First-principles data

crystal & space group & system & functional & remark & result & observed \\
\hline
Zn8SO7 & P3m1 & - & GGA-PBEsol & - & lattice thermal conductivity at 300 K, averaged over x, y and z 18.61 W/mK; in-plane (⊥ c) lattice thermal conductivity at 300 K 18.39 W/mK; c-axis lattice thermal conductivity at 300 K 19.03 W/mK; directionally averaged lattice thermal conductivity at 300 K without isotope scattering 19.59 W/mK & - \\
rhombohedral germanium(II) telluride & - & under 2 GPa pressure & GGA-PBEsol & doubtful & lattice thermal conductivity at 300 K, averaged over x, y and z 5.725 W/mK; in-plane (⊥ c) lattice thermal conductivity at 300 K 5.893 W/mK; directionally averaged lattice thermal conductivity at 300 K without isotope scattering 5.855 W/mK & GeTe (rhombohedral, R3m): thermal conductivity = 3.37 W/(m K) (polycrystal, 7.8e+20 carriers per cm³, 298 K, lattice part), thermal conductivity = 8 W/(m K) (300 K, total, p-type with high carrier concentration) \\
cadmium gallium oxide spinel & - & - & PET-OMAD-S (machine-learned potential) & - & lattice thermal conductivity at 300 K, averaged over x, y and z 10.47 W/mK; directionally averaged lattice thermal conductivity at 300 K without isotope scattering 10.60 W/mK & - \\
Co2 Li1 Na1 O4 & R-3m & periodic 1/1 multilayer & r²SCAN & - & lattice thermal conductivity at 300 K, averaged over x, y and z 27.06 W/mK; in-plane (⊥ c) lattice thermal conductivity at 300 K 37.03 W/mK; directionally averaged lattice thermal conductivity at 300 K without isotope scattering 27.39 W/mK & - \\
I1 Na1 Pb1 Se1 & R3m & - & r²SCAN & - & lattice thermal conductivity at 300 K, averaged over x, y and z 0.980 W/mK; in-plane (⊥ c) lattice thermal conductivity at 300 K 1.138 W/mK; c-axis lattice thermal conductivity at 300 K 0.663 W/mK; directionally averaged lattice thermal conductivity at 300 K without isotope scattering 0.981 W/mK & - \\
zinc-blende ZnO & - & - & GGA-PBEsol & - & lattice thermal conductivity at 300 K, averaged over x, y and z 53.87 W/mK & ZnO (wurtzite, P63mc): thermal conductivity = 60 W/(m K) (300 K) \\
1T-hafnium(IV) selenide & P-3m1 & - & r²SCAN+D3(BJ) & - & lattice thermal conductivity at 300 K, averaged over x, y and z 8.811 W/mK; in-plane (⊥ c) lattice thermal conductivity at 300 K 12.14 W/mK; directionally averaged lattice thermal conductivity at 300 K without isotope scattering 8.908 W/mK & - \\
Mg2SeS & Pmc21 & - & r²SCAN & - & lattice thermal conductivity at 300 K, averaged over x, y and z 14.98 W/mK; directionally averaged lattice thermal conductivity at 300 K without isotope scattering 15.90 W/mK & - \\
beta-gallium sesquioxide & C2/m & -2% strain applied along the [010] axis & PET-MAD-S 1.6 (machine-learned potential) & - & lattice thermal conductivity at 300 K, averaged over x, y and z 19.97 W/mK; directionally averaged lattice thermal conductivity at 300 K without isotope scattering 20.21 W/mK & unstrained Ga2O3 (β, C2/m): thermal conductivity = 21 W/(m K) \\
MgZn2O3 & Imm2 & - & r²SCAN & - & lattice thermal conductivity at 300 K, averaged over x, y and z 33.22 W/mK; directionally averaged lattice thermal conductivity at 300 K without isotope scattering 35.81 W/mK & - \\
BaZnO$_2$ (barium zinc oxide) & Cmcm & biaxially strained by +3% in the (010) plane & PET-OMAD-S (machine-learned potential) & - & lattice thermal conductivity at 300 K, averaged over x, y and z 2.780 W/mK; directionally averaged lattice thermal conductivity at 300 K without isotope scattering 2.792 W/mK & - \\
ordered Ga$_{0.6}$Al$_{0.4}$As & I-4m2 & - & PET-OMat-S (machine-learned potential) & - & lattice thermal conductivity at 300 K, averaged over x, y and z 25.50 W/mK; in-plane (⊥ c) lattice thermal conductivity at 300 K 29.16 W/mK; directionally averaged lattice thermal conductivity at 300 K without isotope scattering 25.85 W/mK & - \\
CuAu-ordered copper aluminium disulphide & - & under 6 GPa pressure & r²SCAN & - & lattice thermal conductivity at 300 K, averaged over x, y and z 13.02 W/mK; in-plane (⊥ c) lattice thermal conductivity at 300 K 14.15 W/mK; c-axis lattice thermal conductivity at 300 K 10.76 W/mK; directionally averaged lattice thermal conductivity at 300 K without isotope scattering 13.16 W/mK & - \\
Bi1 O8 Sc1 V2 & I-4m2 & - & PET-OMat-S (machine-learned potential) & - & lattice thermal conductivity at 300 K, averaged over x, y and z 1.462 W/mK; in-plane (⊥ c) lattice thermal conductivity at 300 K 1.314 W/mK; c-axis lattice thermal conductivity at 300 K 1.757 W/mK; directionally averaged lattice thermal conductivity at 300 K without isotope scattering 1.462 W/mK & - \\
Zn4TeSe3 & P-43m & - & PET-MAD-S 1.6 (machine-learned potential) & - & lattice thermal conductivity at 300 K, averaged over x, y and z 14.98 W/mK; directionally averaged lattice thermal conductivity at 300 K without isotope scattering 15.71 W/mK & - \\
Cd1 Na2 O2 & I4/mmm & - & r²SCAN & - & lattice thermal conductivity at 300 K, averaged over x, y and z 5.284 W/mK; in-plane (⊥ c) lattice thermal conductivity at 300 K 4.803 W/mK; c-axis lattice thermal conductivity at 300 K 6.246 W/mK; directionally averaged lattice thermal conductivity at 300 K without isotope scattering 5.355 W/mK & - \\